Formula; Case; Method; Remark; Result
amorphous form of InGaZnO4; "In atom (with a share of the trapped electrons; neighbours O at 2.13, 2.18, 2.22 and 2.23 Å; nearest metal Ga at 2.63 Å; 2.56 Å from the defect) at interstitial H (charge -1; as a hydroxyl; nearest metals Zn at 2.3 Å, Ga at 2.3 Å, In at 2.6 Å, Ga at 2.7 Å and Ga at 3.2 Å)"; LAK on r2SCAN geometries; "such values missed their lab check, which had only other elements; a learned potential made the glass; it may ionize in a larger cell; metals trap two of the electrons, and in HSE06 such forms are almost never as stable as charge +1; includes a lasting rearrangement of the glass; the sign means little, as η is near 1"; "quadrupole coupling C_Q of ¹¹⁵In 218 MHz; field-gradient asymmetry η 0.90"
In-Ga-Zn oxide (amorphous, 1:1:2 metal atomic ratio); "In atom (bonded to 5 O; 2.95 Å from the defect) at interstitial H (charge -1; as H on metal; nearest metals Ga at 1.6 Å, Zn at 1.9 Å, Zn at 2.3 Å, In at 3.0 Å and Zn at 3.2 Å)"; LAK on r2SCAN geometries; "such values missed their lab check, which had only other elements; a learned potential made the glass; usually not the lowest form at this charge; includes a lasting rearrangement of the glass"; quadrupole coupling C_Q of ¹¹⁵In -126 MHz